{"formula": "MgAl(HPO4)(PO4)·2H2O", "sg": "P2_1", "xc": "r2SCAN", "ratio of bulk modulus to shear modulus": 1.33, "longitudinal wave velocity [km s⁻¹]": 5.95, "vt [km s⁻¹]": 3.64, "Debye-averaged speed of sound [km s⁻¹]": 4.02, "Debye temperature (ΘD) [K]": 558, "κL,min [W/m-K]": 1.6}
{"formula": "HfNbMo", "sg": "Imma", "xc": "r2SCAN", "absorptive part ε2 of the interband dielectric function averaged from 800 to 2500 nm": 47}